Q: What does HSEsol give for a (100)-oriented surface of Ca<sub>2</sub>CuO<sub>2</sub>Cl<sub>2</sub> (space group #139) (t<sub>film</sub> = 9.6 Å) (remark: doubtful: it includes the strain energy of another functional's geometry)?
A: The surface energy γ is 0.96 J/m^2.

Task: estimate the hybrid DFT (HSE06) result for the (100) surface of La2NBi (space group P4/nmm) (11.9 Å film) (remark: doubtful: it includes the strain energy of another functional's geometry).
Answer: surface energy γ 0.86 J/m^2

Q: What does SCAN give for the (110) surface of Ga2PBi (space group I-42d) (6.2 Å film) (remark: doubtful: it includes the strain energy of another functional's geometry)?
A: The surface energy γ is 0.65 J/m^2.

Task: estimate the DFT (r2SCAN) result for a (010)-oriented surface of FeCo<sub>5</sub> (space group #65) (t<sub>film</sub> = 21.0 Å).
Answer: surface energy γ 2.54 J/m^2

Q: What does DFT (r2SCAN) give for a (110)-oriented surface of ordered Ta<sub>0.8</sub>Nb<sub>0.2</sub>Mo (space group #123) (t<sub>film</sub> = 6.8 Å)?
A: The surface energy γ is 2.96 J/m^2.

Task: estimate the DFT (LDA) result for a (101)-oriented surface of scheelite ZrGeO<sub>4</sub> (t<sub>film</sub> = 4.4 Å) (remark: doubtful: it includes the strain energy of another functional's geometry).
Answer: surface energy γ 1.58 J/m^2

Task: estimate the DFT (LDA) result for a (100)-oriented surface of LaRhNiGa<sub>2</sub> (space group #129) (t<sub>film</sub> = 8.5 Å) (remark: doubtful: it includes the strain energy of another functional's geometry).
Answer: surface energy γ 1.56 J/m^2

Q: What does DFT-PBEsol give for a (11-20)-oriented surface of MoAs (space group #187) (t<sub>film</sub> = 5.0 Å)?
A: The surface energy γ is 1.75 J/m^2.